{"compound": "the reaction Al(C2H5)3* → Al(C2H5)2* + C2H5* on Al-terminated θ-CuAl2(001) precovered with 1.1 dmap per nm²", "system": "1.83 nm² cell, dmap: 1-dimethylamino-2-propoxide", "method": "harmonic transition-state theory on rev-vdW-DF2", "remark": "this method missed its lab check on clean surfaces' barriers; it may split as it lands; the saddle has no imaginary mode on a rigid slab; the saddle is mainly another motion than the bond's breaking; may be too fast, as any rise to the separated fragments isn't counted", "log10(kf/s⁻¹) at 200 °C": 9.5, "log10(kf/s⁻¹) at 300 °C": 9.9, "log10(kf/s⁻¹) at 400 °C": 10.2}
{"compound": "decomposition of adsorbed CCC to adsorbed C2 and adsorbed atomic carbon on the Ru(10-11) surface", "method": "harmonic transition-state theory on RPBE//rev-vdW-DF2", "log10(kf/s⁻¹) at 200 °C": 4.4, "log10(kf/s⁻¹) at 300 °C": 5.9, "log10(kf/s⁻¹) at 400 °C": 7.0, "log10 of the backward rate constant in site⁻¹ s⁻¹ at 300 °C and unit coverages": 0.5}
{"compound": "the reaction cyclo[CH(O)CH2CH2CHCHCH]* → chd* + O* on Rh(111)", "system": "chd: 1,3-cyclohexadiene", "method": "harmonic transition-state theory on r2SCAN+rVV10//rev-vdW-DF2", "remark": "the same calculation in rev-vdW-DF2 missed its lab check on barriers; the slab's lower magnetic state isn't used", "log10(kf/s⁻¹) at 200 °C": 5.6, "log10(kf/s⁻¹) at 300 °C": 7.0, "log10(kf/s⁻¹) at 400 °C": 8.0, "log10 of the backward rate constant in site⁻¹ s⁻¹ at 300 °C and unit coverages": 1.8}
{"compound": "the reaction CHNH2* → NH2* + CH* on Ni/Si-terminated NiSi(010) (axes b < a < c)", "method": "harmonic transition-state theory on optB88-vdW//rev-vdW-DF2", "remark": "the same calculation in rev-vdW-DF2 missed its lab check on barriers", "log10(kf/s⁻¹) at 200 °C": 4.6, "log10(kf/s⁻¹) at 300 °C": 6.2, "log10(kf/s⁻¹) at 400 °C": 7.4, "log10 of the backward rate constant in site⁻¹ s⁻¹ at 300 °C and unit coverages": 0.3}
{"compound": "the reaction Ta((CH3)3CN)(N(CH3)2)3* → Ta((CH3)3CN)(N(CH3)2)2* + N(CH3)2* on Si-terminated TaSi2(10-12)", "method": "harmonic transition-state theory on rev-vdW-DF2", "remark": "this method missed its lab check on barriers", "log10(kf/s⁻¹) at 200 °C": 7.2, "log10(kf/s⁻¹) at 300 °C": 8.2, "log10(kf/s⁻¹) at 400 °C": 8.9, "log10 of the backward rate constant in site⁻¹ s⁻¹ at 300 °C and unit coverages": -5.6, "log10 of the fraction of gas-phase collisions with the surface that lead to reaction at 300 °C": 0.0}
{"compound": "MoO2I(ads) → MoO2(ads) + I(ads) on Si-terminated Mo3Si(110)", "method": "harmonic transition-state theory on optB88-vdW//rev-vdW-DF2", "remark": "the same calculation in rev-vdW-DF2 missed its lab check on barriers; the saddle is mainly another motion than the bond's breaking", "log10(kf/s⁻¹) at 200 °C": 8.4, "log10(kf/s⁻¹) at 300 °C": 9.2, "log10(kf/s⁻¹) at 400 °C": 9.8, "log10 of the backward rate constant in site⁻¹ s⁻¹ at 300 °C and unit coverages": 8.7}
{"compound": "dissociation of adsorbed SiHOC(CH3)(CHC(CH3)(O)) into adsorbed SiOC(CH3)(CHC(CH3)(O)) and an adsorbed H atom on the (211) surface of Ir", "method": "harmonic transition-state theory on RPBE//rev-vdW-DF2", "log10(kf/s⁻¹) at 200 °C": 4.5, "log10(kf/s⁻¹) at 300 °C": 6.1, "log10(kf/s⁻¹) at 400 °C": 7.2, "log10 of the backward rate constant in site⁻¹ s⁻¹ at 300 °C and unit coverages": -2.2}
{"compound": "loss of one O atom from adsorbed CH3O to the surface, forming CH3* and O*, on Si-terminated TiSi2 (C54) (111)", "method": "harmonic transition-state theory on rev-vdW-DF2", "remark": "this method missed its lab check on barriers", "log10(kf/s⁻¹) at 200 °C": -0.5, "log10(kf/s⁻¹) at 300 °C": 2.0, "log10(kf/s⁻¹) at 400 °C": 3.8}